When Cl2Hg2O in P-1, triclinic (scheme: MBD-FI, parts: layers) is calculated with HSE06+TS (on r2SCAN+D4's structures), the exfoliation energy per unit area (HSE06+TS-vdW) is 18.9 meV Å⁻².
When NbPdTe5 in Cmcm, orthorhombic (scheme: MBD-FI, parts: layers) is calculated with HSE06+TS (on r2SCAN+rVV10's structures), the exfoliation energy per unit area (HSE06+TS-vdW) is 25.9 meV Å⁻².
We ran HSE06+TS (on r2SCAN+rVV10's structures) on orthorhombic PdS2 in Pbca, orthorhombic (scheme: MBD-FI, parts: layers) and found that its exfoliation energy per unit area (HSE06+TS-vdW) is 20.3 meV Å⁻².
When HN3NiO9 in Pc, monoclinic (scheme: MBD-FI, parts: layers) is calculated with HSE06+TS (on r2SCAN+U+rVV10's structures), the exfoliation energy per unit area (HSE06+TS-vdW) is 7.0 meV Å⁻².